According to B2GP-PLYP-D3(BJ)//ωB97X-D3(BJ), the gas-phase dissociative electron attachment e⁻ + Mg(NH2)(NEtMe) → Mg(NEtMe) + NH2⁻ (remark: not checked against measurements) has a thermochemical onset at 0 K of 2.91 eV.
According to ωB97M-V//ωB97X-D3(BJ), the gas-phase dissociative ionization e⁻ + InMe(OH)2 → In(OH)2 + CH3⁺ + 2 e⁻ (remark: not checked against measurements) has a thermochemical onset at 0 K of 12.43 eV.
At the r2SCAN-D4//ωB97X-D3(BJ) level, the gas-phase dissociative electron attachment e⁻ + TiCl3(OEt) → TiCl2(OEt)⁻ + Cl (remark: not checked against measurements) shows a thermochemical onset at 0 K of 3.17 eV.
At the ωB97M-V//ωB97X-D3(BJ) level, electron-impact cracking of CClBr₂I gas to CClBrI⁺ + Br + 2e⁻ shows a thermochemical onset at 0 K of 9.92 eV.